| Formula | Method | Remark | Result |
|---|---|---|---|
| CoI2 adsorbed on the Co(0001) surface | rev-vdW-DF2 | - | zero-point energy change on adsorption (ΔZPE) 0.02 eV; q_Bader(ads) -0.31 e; work-function difference between the surface with and without the adsorbate, one adsorbate per 0.85 nm² -0.71 eV; maximum harmonic vibrational wavenumber of the adsorbate 205 cm^-1 |
| SiCl(CH3)3 adsorbed on the Mo(110) surface | rev-vdW-DF2 | - | zero-point energy change on adsorption (ΔZPE) 0 eV; q_Bader(ads) -0.06 e; work-function difference between the surface with and without the adsorbate, one adsorbate per 1.12 nm² -1.12 eV; maximum harmonic vibrational wavenumber of the adsorbate 3031 cm^-1 |
| CH2NH on Al/Ir-terminated IrAl(110) | rev-vdW-DF2 | - | zero-point energy change on adsorption (ΔZPE) 0.09 eV; q_Bader(ads) -0.76 e; work-function difference between the surface with and without the adsorbate, one adsorbate per 1.02 nm² -0.46 eV; maximum harmonic vibrational wavenumber of the adsorbate 3334 cm^-1 |
| CHCCCH adspecies on the Si-terminated (011) surface of IrSi (cell axes b < a < c) | rev-vdW-DF2 | - | zero-point energy change on adsorption (ΔZPE) 0.1 eV; q_Bader(ads) -1.54 e; work-function difference between the surface with and without the adsorbate, one adsorbate per 1.57 nm² -0.23 eV; maximum harmonic vibrational wavenumber of the adsorbate 3077 cm^-1 |
| SiH3CH2CHCH2 on Co/Si-terminated CoSi(100) | rev-vdW-DF2 | some starts fell apart, so it may be short-lived | zero-point energy change on adsorption (ΔZPE) 0.02 eV; q_Bader(ads) -0.21 e; work-function difference between the surface with and without the adsorbate, one adsorbate per 1.17 nm² -0.28 eV; maximum harmonic vibrational wavenumber of the adsorbate 3080 cm^-1 |
| SiHBr3* on Si-terminated HfSi(210) (cell axes b < c < a) | rev-vdW-DF2 | some starts fell apart, so it may be short-lived | zero-point energy change on adsorption (ΔZPE) -0.04 eV; q_Bader(ads) -1.02 e; work-function difference between the surface with and without the adsorbate, one adsorbate per 1.07 nm² 0.40 eV; maximum harmonic vibrational wavenumber of the adsorbate 1404 cm^-1 |
| Al(CH3)ClI(ads) on Al3Ti(110) with Al termination | rev-vdW-DF2 | some starts fell apart, so it may be short-lived | zero-point energy change on adsorption (ΔZPE) 0 eV; q_Bader(ads) -1.04 e; work-function difference between the surface with and without the adsorbate, one adsorbate per 1.4 nm² 0.36 eV; maximum harmonic vibrational wavenumber of the adsorbate 3007 cm^-1 |
| CH3I adsorbed on Al/Ni-terminated NiAl(110) | rev-vdW-DF2 | - | zero-point energy change on adsorption (ΔZPE) 0.01 eV; q_Bader(ads) 0.06 e; work-function difference between the surface with and without the adsorbate, one adsorbate per 0.94 nm² -0.81 eV; maximum harmonic vibrational wavenumber of the adsorbate 3107 cm^-1 |